With ωB97X-D3(BJ), we obtain for gaseous SiFCl3⁺ (doublet, cation of: trichlorofluorosilane) a largest Cl-Si-F angle of 116 degrees.